| formula | space group | theory | refractive index in the long-wavelength limit | optical dielectric constant | real refractive index (589 nm) | long-wavelength Δn | birefringence value (Δn) at λ = 589 nm | V-number |
|---|---|---|---|---|---|---|---|---|
| Sm3MnGaS7 | P63 | r²SCAN shifted to the HSE06 gap | 2.52 | 6.33 | 2.66 | 0.037 | 0.064 | 12 |